Within r2SCAN+rVV10, the antipolar Pbca phase of Hf₀.₅Zr₀.₅O₂ with Ca and Nb substituted on 6.25% and 12.5% of the cation sites, respectively (stress-free, one quasi-random Hf13Zr13Nb4Ca2O64 cell) is found to have an effective coordination number of Ca of 6.7, a mean bond length at Ca sites of 2.297 Å, an effective coordination number of O of 3.3 and a mean bond length at O sites of 2.126 Å.
Within r2SCAN+rVV10, monoclinic P21/c ZrO₂ with 3.12% cation-site Ca doping and 1.56% of O sites vacant for charge compensation (clamped to the polar phase's (001) plane at 0% biaxial strain, in its own lowest orientation, one quasi-random Zr31CaO63 cell) is found to have an effective coordination number of Ca of 5.9, a mean bond length at Ca sites of 2.273 Å, an effective coordination number of Zr of 6.6, a mean bond length at Zr sites of 2.138 Å, an effective coordination number of O of 3.4 and a mean bond length at O sites of 2.140 Å.